Calculated properties

Cd on Si's site in diamond cubic Si (space group Fd-3m) (charge -1, spin 1/2, about Cs symmetry, nucleus: Si with 4 Si at 2.36 Å, 5.84 Å from the atom with the most spin, mean of 2 alike) was studied in PBEsol on HSE06 geometries (remark: sensitive to the k-mesh), where its site spin magnetisation (Voronoi-cell integration) equals 0.014 electrons.